Formula  Case  Theory  Remark  Initial-state Zn 1s binding-energy shift (relative to its element's mean in the defect-free film) [eV]  Initial-state Zn 1s binding-energy shift (relative to the same atom without the defect) [eV]
low-density a-InGaZnO4 (ρ = 5.53 g/cm³)  Zn atom (bonded to 4 O; 2.90 Å from the defect) at interstitial H (charge +1; as a hydroxyl; nearest metals Zn at 2.5 Å, Ga at 2.7 Å, In at 2.8 Å, Zn at 2.9 Å and Zn at 3.0 Å)  r2SCAN meta-GGA  not checked against measurements; a learned potential made the glass; without the cell's charged background, about 0.2 eV higher per unit of positive charge; with the core hole its sign may differ  -0.05  0.10